Cu$_4$SrAs$_2$ [P4$_2$/mnm], neutral vacancy on the Cu sublattice, 28-atom supercell, elemental reference states
functional: DFT (PBEsol)
defect formation energy: 0.6 eV